First-principles data

[r2SCAN+rVV10] ordered In0.2Ga0.8I [Immm]: calculated band-gap energy = 1.25 eV
[r2SCAN meta-GGA] K6TeO6 [R-3]: cell volume per atom = 17.8 Å3/atom
[r2SCAN meta-GGA] K2Pd(SeO4)2 [P-1]: cell volume per atom = 18.4 Å3/atom
[r2SCAN meta-GGA] MoSi [Cmcm]: incompressibility = 225 GPa